Calculated properties

BaRuOF4 in Pbcm was studied in r²SCAN, where its largest magnetic moment from the spin density integrated over an atomic sphere equals 0.93 μ_B and its energy of the lowest competing magnetic order relative to the lowest altermagnetic order equals -50 meV per magnetic atom.
MgCoIrAl in F-43m, #216 was studied in r²SCAN, where its largest magnetic moment from the spin density integrated over an atomic sphere equals 1.28 μ_B.
Within r²SCAN, Y2FeIn3 in P63/mmc, #194 is found to have a largest magnetic moment from the spin density integrated over an atomic sphere of 3.05 μ_B and an energy of the lowest competing magnetic order relative to the lowest altermagnetic order of -42 meV per magnetic atom.
InRuO4 in P2/c, #13 was studied in r²SCAN, where its largest magnetic moment from the spin density integrated over an atomic sphere equals 1.40 μ_B.
Gd2ReC2 in Pnma, #62 was studied in r²SCAN, where its largest magnetic moment from the spin density integrated over an atomic sphere equals 7.04 μ_B and its energy of the lowest competing magnetic order relative to the lowest altermagnetic order equals -22 meV per magnetic atom.
Ni2Pd3O8 in C2/m, #12 was studied in r²SCAN+U, where its largest magnetic moment from the spin density integrated over an atomic sphere equals 1.64 μ_B.
Cr2RhIr in Pmm2 was studied in r²SCAN, where its largest magnetic moment from the spin density integrated over an atomic sphere equals 2.58 μ_B.
Ca4UN4 in C2/m was studied in r²SCAN, where its largest magnetic moment from the spin density integrated over an atomic sphere equals 0.91 μ_B.
Within r²SCAN, CrMnGaC in P-3m1, #164 is found to have a largest magnetic moment from the spin density integrated over an atomic sphere of 2.37 μ_B.
Within r²SCAN, Mn2Pd3Sn in C2/m, #12 is found to have a largest magnetic moment from the spin density integrated over an atomic sphere of 4.19 μ_B.
Ca2ZrMoO6 in P-1, #2 was studied in r²SCAN+U, where its largest magnetic moment from the spin density integrated over an atomic sphere equals 1.08 μ_B.
Within r²SCAN+rVV10, Rb3LaU2Te6 in C2/m, #12 is found to have a largest magnetic moment from the spin density integrated over an atomic sphere of 2.80 μ_B.
Within r²SCAN+rVV10, YCo in R-3m is found to have a largest magnetic moment from the spin density integrated over an atomic sphere of 1.60 μ_B.
Within r²SCAN, Mn2Ir in Pnma is found to have a largest magnetic moment from the spin density integrated over an atomic sphere of 3.73 μ_B, an average spin splitting in the highest 1 eV of occupied states of 0.052 eV, a mean spin splitting ⟨ΔE_s⟩ of the empty bands (lowest 1 eV) of 0.057 eV, a highest degree of spin polarisation of an electric current of 13 % and an energy of the lowest competing magnetic order relative to the lowest altermagnetic order of 9.1 meV per magnetic atom.
Within r²SCAN+rVV10, FrScPuSe5 in Cmcm, #63 is found to have a largest magnetic moment from the spin density integrated over an atomic sphere of 4.19 μ_B.
FePd2Te6 in C2/m, #12 was studied in r²SCAN+rVV10, where its largest magnetic moment from the spin density integrated over an atomic sphere equals 2.69 μ_B.
Within r²SCAN, U2Pt2In in P4/mbm, #127 is found to have a largest magnetic moment from the spin density integrated over an atomic sphere of 2.17 μ_B and an energy of the lowest competing magnetic order relative to the lowest altermagnetic order of -13 meV per magnetic atom.
Within r²SCAN+U+rVV10, NaHgMnCl5 in C2/c, #15 is found to have a largest magnetic moment from the spin density integrated over an atomic sphere of 4.31 μ_B.
Within r²SCAN, Ba2MnTaS6 in Fm-3m, #225 is found to have a largest magnetic moment from the spin density integrated over an atomic sphere of 3.82 μ_B.
Within r²SCAN, CaMnSe2 in R-3m is found to have a largest magnetic moment from the spin density integrated over an atomic sphere of 4.49 μ_B.
Within r²SCAN, LaMn2PN in Cmcm, #63 is found to have a largest magnetic moment from the spin density integrated over an atomic sphere of 3.05 μ_B and an energy of the lowest competing magnetic order relative to the lowest altermagnetic order of -83 meV per magnetic atom.
K4Re2OCl10 in I4/mmm, #139 was studied in r²SCAN+rVV10, where its largest magnetic moment from the spin density integrated over an atomic sphere equals 1.05 μ_B.
Within r²SCAN, CrRh3 in P63/mmc, #194 is found to have a largest magnetic moment from the spin density integrated over an atomic sphere of 2.55 μ_B.
IrH2F6 in P21/c, #14 was studied in r²SCAN+rVV10, where its largest magnetic moment from the spin density integrated over an atomic sphere equals 0.46 μ_B, its average spin splitting in the highest 1 eV of occupied states equals 0.005 eV, its mean spin splitting ⟨ΔE_s⟩ of the empty bands (lowest 1 eV) equals 0.006 eV and its energy of the lowest competing magnetic order relative to the lowest altermagnetic order equals 0.3 meV per magnetic atom.
Within r²SCAN, Cr3CoB3 in Cmcm, #63 is found to have a largest magnetic moment from the spin density integrated over an atomic sphere of 1.22 μ_B.
Within r²SCAN+U, ZnTiMo(PO4)3 in R3c, #161 is found to have a largest magnetic moment from the spin density integrated over an atomic sphere of 1.66 μ_B, an average spin splitting in the highest 1 eV of occupied states of 0.002 eV, a mean spin splitting ⟨ΔE_s⟩ of the empty bands (lowest 1 eV) of 0.002 eV and an energy of the lowest competing magnetic order relative to the lowest altermagnetic order of 0.2 meV per magnetic atom.
AuSb2Xe2F12 in P-1, #2 was studied in r²SCAN+rVV10, where its largest magnetic moment from the spin density integrated over an atomic sphere equals 0.49 μ_B.
Within r²SCAN, Mn3Fe5 in Pmm2 is found to have a largest magnetic moment from the spin density integrated over an atomic sphere of 3.26 μ_B.
Within r²SCAN, FeRhIr6 in P4/mmm, #123 is found to have a largest magnetic moment from the spin density integrated over an atomic sphere of 3.22 μ_B.
Within r²SCAN, Ti10CoAs5 in I422, #97 is found to have a largest magnetic moment from the spin density integrated over an atomic sphere of 1.19 μ_B.
Sc2ZnSn in P4/mmm was studied in r²SCAN, where its largest magnetic moment from the spin density integrated over an atomic sphere equals 0.36 μ_B.
Ti12NiAl3 in P4/mmm, #123 was studied in r²SCAN, where its largest magnetic moment from the spin density integrated over an atomic sphere equals 0.66 μ_B.